Simulation summary

[DFT (r2SCAN)] Rh at the coincidence interface of Cu(111) with Ru(0001), substituting on the most compressed Cu site, one solute atom per 0.72 nm², matched at 13:12 surface cells, rotated by 16.1°, Ru strained by -2.7% and -2.7% (remark: not checked against measurements; an idealized interface, with no sites tried inside the Ru): energy change on moving the solute from a substitutional site in bulk Cu to the segregation site = 0.12 eV
[optB88-vdW//rev-vdW-DF2] reaction Ni(acac)2* → Ni(CH3C(O)CHC(CH2)O)(acac)* + H* on Ni/Si-terminated NiSi(111) precovered with 5.2 Cl per nm², 1.54 nm² cell, acac: acetylacetonate (remark: the same calculation in rev-vdW-DF2 missed its lab check on clean surfaces' barriers; the layer rearranges into a higher form than its reference, and a lower one may exist; the search may have missed a lower arrangement of the layer; it binds differently on the clean surface): difference in gas-referenced transition-state energy between the covered and clean surfaces (covered − clean) = 1.91 eV